amorphous Ge11Sb11Se78 by r2SCAN with HSE06's shift (remark: a learned potential made the glass) => n(1550 nm) 2.794
amorphous Sn64In36 oxide by r2SCAN+rVV10 (remark: a learned potential made the glass; this method failed its lab check; its conductivities tend to be low) => κ$_{AF}$ at 100 K 0.425 W/(m K), κ$_{AF}$ at 150 K 0.565 W/(m K), κ$_{AF}$ at 200 K 0.664 W/(m K), κ$_{AF}$ at 250 K 0.733 W/(m K), κ$_{AF}$ at 400 K 0.841 W/(m K), κ$_{AF}$ at 500 K 0.874 W/(m K)
amorphous Ge20Te30S25Se25 by r2SCAN+rVV10 (remark: a learned potential made the glass; this method failed its lab check; its conductivities tend to be low) => Allen–Feldman (AF) thermal conductivity at T = 300 K 0.131 W/(m K), thermal diffusivity κ/(ρc) at 300 K 0.108 mm²/s
melt-quenched amorphous In$_{0.69}$Ga$_{0.21}$Al$_{0.1}$O$_{1.5}$ by r2SCAN+rVV10 (remark: a learned potential made the glass) => mass per unit volume 6.19 g cm⁻³